DFT results

With LC-ωPBE-D3(BJ)/SMD//B3LYP-D4 with no outer waters, we obtain for the aqueous conversion of [Cu(C4H4O4)(H2O)5] (octahedral, doublet, ligand bound by 1 carboxyl O) to [Cu(C4H4O4)(H2O)3] (square pyramidal, doublet, ligand bound by 2 carboxyl O) (balanced by liquid water; ligand, in any protonation state: succinate) (remark: not checked against measurements) a standard Gibbs free energy change at 25 °C of -8.0 kJ mol⁻¹.
Calculations on HfO2 in the orthorhombic Pbcn structure (on a (001) polar-phase template at +2% epitaxial strain, each phase in its own minimum-energy orientation) with PBEsol (remark: not checked against measurements) yield a minimum pseudocubic lattice parameter of 5.118 Å, an intermediate pseudo-cubic cell parameter of 5.333 Å and a maximum pseudocubic lattice parameter of 5.526 Å.
Calculations on the nearest metal to an H on metal at an O vacancy holding one H (charge +1) in amorphous InGaZnO4 of low density (5.53 g/cm³) with HSE06 on r2SCAN geometries (remark: such values missed their lab check, which had only other elements; a learned potential made the glass; some sites aren't minima in HSE06; some sites include a lasting rearrangement of the glass) yield a site-averaged magnitude of C_Q for ¹¹⁵In (6 sites with In in that position) of 256 MHz, a smallest ¹¹⁵In NMR quadrupolar coupling magnitude C_Q among 6 sites where the atom in question is indium of 191 MHz, an unsigned quadrupolar coupling C_Q of the ¹¹⁵In nucleus, greatest value among 6 sites where the species is In of 329 MHz and a 1σ spread in the magnitude of C_Q(¹¹⁵In) across 6 In sites of 53 MHz.
Calculations on the etch step F2(g) → F (on a further Si) + F (on the site's own Si and its neighbour Si), with the surface's Si-Si parted (the first reaction of F2 near the Si-O back bond of (*O)(*Si)(*SiF)SiF; O inserted in one of its back bonds) on Si(100)-(2×1):F with one F on each dimer atom (surface area of 1.18 nm² per cell) with transition-state theory on r2SCAN+rVV10 (remark: this method missed its lab check on barriers; another bond may react more easily) yield a log10(rate/s⁻¹) per free site, from the gas at 1 Torr and 600 °C of 4.7.
Calculations on Cd_Si in alpha-quartz SiO2 [P3221, #154] (spin state with total moment 1 μB for defect charge -1 and 0 μB for defect charge -2) with r2SCAN (remark: from an extrapolated curve; such barriers missed their lab check, and real ones can be far lower) yield a classical hole-capture energy barrier from the crossing of the configuration-coordinate curves, initial charge -2 of 1.61 eV.
With r2SCAN+rVV10, we obtain for anatase-type TiO2 with Te occupying 2 of the Ti sites in 8 formula units (P-1, one SQS, σ_ij = 0, ideal anatase frame with a ≤ b) (remark: this method missed its lab check) a wavenumber of the soft transverse optical phonon polarised along a of 284 cm-1, a b-axis soft-mode frequency of 112 cm-1, a frequency of the soft mode polarized along c of 89 cm-1, a relative contribution of the soft mode to the lattice dielectric constant along a of 0.30, a soft-mode fraction of the ionic dielectric tensor component ε_ion,bb of 0.17 and a relative contribution of the soft mode to the lattice dielectric constant along c of 0.11.
With HSE06, we obtain for the V_O–V_O center in zircon-type ZrSiO4 (most favourable atomic arrangement for each defect charge) (remark: not checked against measurements) a (+/0) donor level above the valence band of 3.94 eV, a pressure coefficient of ε(+1/0) − E_V of -8 meV/GPa and a pressure derivative of the (+1/0) level depth below the conduction-band minimum of 36 meV/GPa.
Calculations on the gas-phase dissociative ionization e⁻ + YH(OEt)2 → Y(OEt)2⁺ + H + 2 e⁻ with PBE0-D3(BJ)//ωB97X-D3(BJ) (remark: not checked against measurements) yield a reaction threshold energy from thermochemistry at 0 K of 8.13 eV.
With PBEsol, we obtain for Pd_Ti in alpha-Ti (remark: this method missed its lab check) a minimum principal component of the elastic dipole tensor (positive = expansive) of -2.9 eV, an intermediate eigenvalue of the elastic dipole tensor (positive for lattice expansion) of -2.9 eV and a largest principal value of the elastic dipole tensor (positive for lattice expansion) of -2.6 eV.
With PBEsol, we obtain for Si-doped Pca21 HfO2, 6.25% of cation sites, with (010)-layered dopants occupying adjacent cation planes in sequence (fully relaxed Hf30Si2O64 supercell, single-domain, x_1 along the long axis and x_3 along P, with P referenced to fluorite) (remark: not checked against measurements; uncertain, as one strain is very soft; linear only in small strains) a piezoelectric tensor component d33 of -3.1 pm/V, a piezoelectric tensor component d31 of -5.9 pm/V, a piezoelectric tensor component d32 of -1.0 pm/V, a piezoelectric tensor component d15 of -8.4 pm/V and a piezoelectric tensor component d24 of 8.2 pm/V.
Calculations on the aqueous-phase conversion of [MoOF5]⁻ to [MoOF5(OH)]²⁻ that consumes H2O and liberates H⁺ with ωB97M-V/SMD//B3LYP-D4 with 12 explicit outer waters plus a DLPNO-CCSD(T) correction found without them (remark: the same calculation in ωB97M-V/SMD missed its lab check; the method's mean absolute error on like measurements is 1.9 log units) yield a −log₁₀ K_a (T = 25 °C) of 9.5.
Calculations on the gas-phase dissociative electron attachment e⁻ + BCl(NH3) → B(NH3) + Cl⁻ with CCSD(T)//ωB97X-D3(BJ) (remark: not checked against measurements) yield a reaction threshold energy from thermochemistry at 0 K of 1.36 eV.
With PBEsol + Kubo-Greenwood, we obtain for Mo3Al with an amorphous structure (rapidly cooled from the melt, vibrations excluded) (remark: the same calculation in r2SCAN missed its lab check on glasses; a learned potential made the glass) a residual (temperature-independent) part of the resistivity of 131 uOhm cm.
Calculations on an NbOI2-type monolayer of NbOCl2 in its polar form (doped by two symmetric gates, carriers at 300 K, atoms held fixed) with LDA (remark: not checked against measurements; rough if the carriers fill a light pocket) yield an electron chemical potential referenced to the valence band maximum (VBM) at a hole density p_2D = 10×10¹³ cm⁻² of -5 meV, an electron chemical potential referenced to the valence band maximum (VBM) at a hole density p_2D = 3×10¹³ cm⁻² of 26 meV, an electron chemical potential referenced to the valence band maximum (VBM) at a hole density p_2D = 1×10¹³ cm⁻² of 55 meV, a Fermi energy measured from the conduction band edge at a sheet electron density of 1×10¹³ cm⁻² of 12 meV and a Fermi energy measured from the conduction band edge at a sheet electron density of 3×10¹³ cm⁻² of 65 meV.
With HSE06, we obtain for Fe on Si's site in Si2N2O [Cmc21] (in its lowest form at each charge) (remark: the supercell may bias an open shell's anisotropy; not checked against measurements) an E_f(strained) − E_f(unstrained) for q = -1 at E_F = E_VBM, hydrostatic ΔV/V_0 = -1.5% of 149 meV, an E_f(strained) − E_f(unstrained) for q = -1 at E_F = E_VBM, hydrostatic ΔV/V_0 = +1.5% of -157 meV, a change in defect formation energy at -2% biaxial strain in the (001) plane for charge state -1, with the Fermi level at the VBM of 330 meV, a change in defect formation energy at +2% biaxial strain in the (001) plane for charge state -1, with the Fermi level at the VBM of -403 meV, a change in defect formation energy at -1% strain under uniaxial stress along [100], charge state -1, Fermi level at the VBM of 89 meV and a change in defect formation energy at +1% strain under uniaxial stress along [100], charge state -1, Fermi level at the VBM of -100 meV.
Calculations on interstitial H next to interstitial H in 2H-MoS2 [P63/mmc] (2H polytype, at the measured lattice, charge 0, Ci symmetry, local vibrational mode: the 3rd highest of 4, mainly a rattling of the whole H2 molecule) with r2SCAN yield a vibrational frequency in the harmonic approximation of 642 cm-1 and a wavenumber ν̃ in the harmonic approximation for ²H on both H sites of the defect of 488 cm-1.
With optB88-vdW//rev-vdW-DF2, we obtain for Co(CH3C(O)CHC(CH2)O)* → Co* + CH3C(O)CHC(CH2)O* on the Si-terminated CoSi2(111) surface (remark: this method puts whole depositions too far uphill) a reaction energy at infinite separation of the adsorbed species of -0.31 eV.
With r2SCAN+rVV10, we obtain for the reaction Si-O + HCl → Si-Cl + H-O of one molecule with one Si-O bond in organosilicate glass (SiCOH) in porous form (methyl:Si = 2:3, cell formula Si27C18O45H54) (for a single site chosen for its low-energy product, bond length 1.63 Å, the Si under attack bound to 3 O and 1 C and the departing O to 2 Si at 151° to that bond) (remark: barely checked against measurements; the glass is a bond-switching model; probably about 0.2 eV too low, to judge by coupled cluster on molecules) a TS energy (relative to the isolated molecule and bare glass) of 0.89 eV and an activation energy E_a from the lowest-energy pre-reaction state at the bond of 1.26 eV.
With r2SCAN, we obtain for Zn at the Σ9 symmetric tilt boundary with GB plane (114) and tilt axis [1-10] in bcc Mo (replacing Mo at the most open boundary site, coverage of one solute atom per 0.84 nm²) (remark: this method missed its lab check) an impurity segregation energy with respect to the substitutional position in bulk Mo (negative = attractive) of -0.42 eV.
Calculations on As_O in β-Ga2O3 (O site surrounded by 4 Ga atoms averaging 2.01 Å away, m_tot(q = +5) = 0 μB, m_tot(q = +4) = 1 μB) with HSE06 (remark: it has rearranged away from the named sites; the same atoms are lower as another defect; one charge is never the lowest (negative U); an unsure charge correction; the carrier changes its orbital on the way; the host also self-traps holes; such barriers missed their lab check, and real ones can be far lower) yield a classical hole-capture energy barrier from the crossing of the configuration-coordinate curves, initial charge +4 of 0.04 eV.
With ωB97M-V//r2SCAN+rVV10, we obtain for the reaction N-H* + Ru(dmpd)2 → N-Ru(dmpd)* + Hdmpd (Ru(dmpd)2 = bis(2,4-dimethylpentadienyl)ruthenium) at a full inhibitor layer of acetylacetone (enol) (bound by Hacac + NH2* → C5H7O2* + NH3; 3.4 per nm²), less one molecule per cell, on amorphous Si3N4 with 4.3×10¹⁴ cm⁻² NH2 and 4.3×10¹⁴ cm⁻² NH (A = 1.16 nm² per cell) (remark: not checked against measurements; a higher saddle may lie on the way; its edge-sharing tetrahedra may be unusually reactive; one patch of a glass that a learned potential made; the slab has a lower form) a TS energy relative to separated reactants of 1.86 eV, an energy barrier with respect to the adsorbed state of 2.83 eV and a shift of the transition-state energy by the inhibitor, inhibited less uninhibited surface, each at its best site of 1.28 eV.
With r2SCAN+rVV10, we obtain for the etch step CF4(g) → CF3 (on 1 Ga and 1 N) + F (on 1 Ga) (CF4 breaking its C-F bond) on bare GaN(10-10) slab (simulation cell of 0.99 nm²) (remark: charges from the smooth valence density) a net charge of the gas-derived atoms at the transition state from Bader analysis of -0.26 e and a Bader charge summed over all atoms from the incoming gas in the adsorbed-product configuration of -0.53 e.
Calculations on an In atom (bonded to 6 O; 2.61 Å from the defect) at an O vacancy holding one H (charge +1; as H on metal; the missing O was bonded to 3 In and 1 Zn; nearest metals Zn at 1.7 Å, In at 2.2 Å, In at 2.5 Å, In at 2.6 Å and In at 3.4 Å) in amorphous oxide with a metal composition of In:Ga:Zn = 3:1:2 with LAK on r2SCAN geometries (remark: such values missed their lab check, which had only other elements; a learned potential made the glass; includes a lasting rearrangement of the glass) yield a ¹¹⁵In NMR quadrupolar coupling parameter C_Q of 179 MHz.
With HSEsol, we obtain for the F_O–V_Ge center in rutile GeO2 (most favourable atomic arrangement for each defect charge) (remark: not checked against measurements) a (2-/3-) triple acceptor level above the valence band of 1.71 eV, a pressure coefficient of ε(-2/-3) − E_V of 9 meV/GPa and a pressure derivative of the (-2/-3) level depth below the conduction-band minimum of 43 meV/GPa.